{"formula": "trigonal Ba₂CaTe₃", "sg": "P3̄m1, #164", "case": "(101̄2) surface, Ba₂CaTe₃-terminated, with Ba₂CaTe₃ beneath, from the bulk band edges", "xc": "r2SCAN+rVV10", "ionization potential [eV]": 4.6}